Task: estimate the ωB97X-D3(BJ) result for gaseous [InH3]2 (name: indium trihydride dimer).
Answer: Hirshfeld charge on each In atom 0.38 e, minimum Hirshfeld atomic charge q(H) -0.13 e and maximum Hirshfeld partial charge among the H atoms -0.12 e

Q: What does ωB97X-D3(BJ) give for gaseous [(InH3)2]⁻ (doublet, rearranged, anion of: indium trihydride dimer)?
A: The Hirshfeld charge on each In atom is 0.09 e, the Hirshfeld charge on each H atom is -0.20 e, the Hirshfeld spin population on each In atom is 0.39 and the Hirshfeld spin population on each H atom is 0.04.